Simulation summary

* AlN(10-10) (clean surface), Al atom (in C4H10AlO; bonded to O and C, and to 2 N of the surface) of reacted AlMe2(OiPr) (split into C4H10AlO (on Al and N) and CH3 (on Al)), surface concentration Γ = 0.59 nm⁻²: HSE06 ΔSCF on r2SCAN+rVV10 geometries (remark: not checked against measurements; other products may be lower) ΔBE(Al 2p3/2) vs. Al bonded to O and 2 C in AlMe2(OiPr) gas -0.55 eV
* diamond (carbon), Be-vacancy complex (VC–BeC), charge -2, spin 1, about C3v symmetry, nucleus: C with 4 C at 1.54 Å, 2.46 Å from the atom with the most spin, mean of 6 alike: r2SCAN on HSE06 geometries (remark: in a test radical the isotropic part was over 25% off the all-electron value) isotropic ¹³C hyperfine coupling constant 13.5 MHz, ¹³C anisotropic hyperfine parameter b (A∥ = a + 2b) 1.90 MHz
* gallium nitride (#186), Li substituting for Ga at a c-type threading screw dislocation (TSD), b = [0001], line direction [0001], lowest-energy core found, one defect every 10.4 Å along the line: r2SCAN meta-GGA (remark: this method missed its lab check in Si) binding energy to the dislocation (positive = attractive) for a mid-gap Fermi level, charge state +1 at the core and -2 in the bulk 3.17 eV, defect–dislocation binding energy for q = +1, positive for attraction 5.78 eV, defect–dislocation binding energy for q = 0, positive for attraction 4.23 eV, defect–dislocation binding energy for q = -1, positive for attraction 2.47 eV, defect–dislocation binding energy for q = -2, positive for attraction 1.43 eV
* HfO2/SiO2 on Si(001), Si atom (bonded to 4 Si at 2.36 to 2.38 Å; 5.6 Å from the defect's centre; 1.7 Å into the Si from the Si/SiO2 interface at the channel's upper face) at interstitial H (charge 0; spin moment 1 μB; 1.4 Å into the amorphous SiO2 from the Si/SiO2 interface at the channel's upper face) in a stack: HSE06 hybrid DFT (remark: one small model of the interface) ground-state Si partial charge from intrinsic atomic orbitals -0.17 e
* MgF2(110) surface, reaction Mg(acnac)* + F* + Hacnac(g) → Mg(acnac)2* + HF(g) (acnac = 4-iminopent-2-en-2-olate) at a top Mg atom (originally bonded to 5 F), cell area 1.58 nm²: rev-vdW-DF2//r2SCAN+rVV10 (remark: not checked against measurements; a state may be metastable) ligand-uptake reaction energy 1.27 eV
* H diffusion into the Ru(10-10) surface, surface-to-subsurface absorption (depth ≤2.15 Å) of the weakest-bound H from a 10.1 nm⁻² layer (7 per cell), most stable site to most stable site, other adatoms kept on the surface, no tunneling correction: rev-vdW-DF2 + harmonic transition-state theory (remark: not checked against measurements) log₁₀ k (T = 200 °C, k in s⁻¹) 1.4, log₁₀ k (T = 300 °C, k in s⁻¹) 3.4, log₁₀ k (T = 400 °C, k in s⁻¹) 4.8
* gaseous Mo(EtCp)(CO), name: carbonyl(ethylcyclopentadienyl)molybdenum: ωB97M-V//ωB97X-D3(BJ) (remark: a ground state's spin is unsure) EA_adiab 0.66 eV
* a-Si:H with 10 at.% H (H12Si108 model), reaction Si-H + CH3OH → Si-OCH3 + H2 of one molecule with one Si-H bond, one bond of length 1.49 Å picked for a low product, attacked Si linked to 1 H and 3 Si, leaving H linked to 1 Si: transition-state theory on r2SCAN+rVV10 (remark: not checked against measurements; a learned potential made the glass; no tunnelling or back reaction) decadic logarithm of the kinetic prefactor in s⁻¹ with the zero-point vibrational term at 25 °C 14.5, log10 of the rate constant in s⁻¹ from the pre-reaction complex at 400 °C 3.1, decadic logarithm of the kinetic prefactor in s⁻¹ with the zero-point vibrational term at 400 °C 13.3, log10 of the rate constant in s⁻¹ from the pre-reaction complex at 900 °C 7.1, decadic logarithm of the kinetic prefactor in s⁻¹ with the zero-point vibrational term at 900 °C 13.0
* adsorbed Co monomer on a pseudomorphic Ir double layer on Rh(111): DFT (PBEsol) (remark: the added element's arrangement is assumed) minimum adatom–Ir distance at the TS of the lowest-barrier hop 2.31 angstrom, vertical distance above the clean surface's outermost atom at the saddle of the minimum-barrier hop 1.84 angstrom, Bader charge at the transition state for the most favourable hop 0.39 e, magnitude of the Hirshfeld atomic spin population N↑ − N↓ of the adatom at the easiest hop's saddle point 1.98 μB
* amorphous In-Ga-O with In:Ga = 1:2, In atom (bonded to 6 O; to 5 O without the defect; 2.58 Å from the defect) at interstitial H (charge +1; as a hydroxyl; nearest metals Ga at 2.4 Å, In at 2.6 Å, In at 2.7 Å, In at 3.0 Å and Ga at 3.1 Å): HSE06 on r2SCAN geometries (remark: such values missed their lab check, which had only other elements; a learned potential made the glass) C_Q(¹¹⁵In) 186 MHz
* amorphous In-Zn oxide (In:Zn = 2:1), O atom (bonded to 2 In and 2 Zn; to 3 In and 2 Zn without the defect; 2.98 Å from the defect) at an O vacancy (charge 0; the missing O was bonded to 3 In; nearest metals In at 1.7 Å, In at 2.3 Å, In at 2.5 Å, In at 3.0 Å and In at 3.2 Å): r2SCAN meta-GGA (remark: not checked against measurements; a learned potential made the glass; the structure isn't a minimum in HSE06; with the core hole its sign may differ) initial-state O 1s core-level shift (CLS) from the mean O binding energy in the defect-free film -0.03 eV, change in the atom's initial-state O 1s binding energy on introducing the defect -0.25 eV
* amorphous SiO2 with 4.1 OH per nm², reaction O-H* + O-Ni(acac)* → (O)2Ni* + Hacac (later ligand exchange; following O-H* + Ni(acac)2 → O-Ni(acac)* + Hacac; the grafted Ni is bonded to one O, one OH and one Si of the surface), 1.45 nm² cell: rev-vdW-DF2//r2SCAN+rVV10 (remark: not checked against measurements; a structure isn't fully relaxed; one patch of a glass that a learned potential made) reaction energy including product desorption, at the best site found 2.57 eV
* zinc at the coincidence boundary joining the (110) planes of molybdenum and body-centred cubic tantalum, most stable solute site, one solute atom every 0.63 nm², 9:8 match of surface cells, rotated 19.5°, Ta strained 1.1% and 1.1% in-plane: r2SCAN meta-GGA (remark: an idealized interface, with no sites tried inside the Ta; an atom of the conductor has entered the other material) nearest Mo neighbour distance from the Zn solute 2.59 angstrom, nearest Ta neighbour distance from the Zn solute 2.67 angstrom, Bader charge of the Zn solute -0.66 e, Voronoi volume VV of solute Zn 15.6 Å3
* one Sc atom on a free-standing octahedral (1T) HfS2 monolayer missing one S atom from its upper face, landing site when arriving from above: r2SCAN+rVV10 q_Bader(Sc) 1.20 e, minimum Sc–S separation 2.45 angstrom, minimum Sc–Hf separation 3.12 angstrom
* monoclinic HfO2 (P21/c), S on O's site next to Ti on Hf's site, in its lowest form at each charge: HSE06 hybrid DFT (remark: the supercell may bias an open shell's anisotropy; not checked against measurements) lowest principal value of the elastic dipole tensor for q = -2, EF = E_VBM (positive = expansive) -3.1 eV, elastic dipole P_mid (intermediate eigenvalue, positive for outward expansion of the crystal), charge -2, EF = VBM 11.3 eV, most positive principal value of the elastic dipole tensor for charge state -2, Fermi level pinned at the VBM (positive for an expansive defect) 21.4 eV
* In-Ga-Zn oxide (amorphous, 2:1:3 metal atomic ratio), O atom (bonded to 3 In and 1 Zn; 2.85 Å from the defect) at an O vacancy holding one H (charge -1; as H on metal; the missing O was bonded to 2 In and 2 Zn; nearest metals In at 1.4 Å, In at 2.3 Å, Zn at 2.4 Å, Zn at 3.1 Å and Zn at 3.1 Å): r2SCAN meta-GGA (remark: such values missed their lab check; a learned potential made the glass; it may ionize in a larger cell; metals trap two of the electrons, and in HSE06 such forms are almost never as stable as charge +1) C_Q (e²qQ/h) of ¹⁷O 2.56 MHz, EFG tensor asymmetry 0.79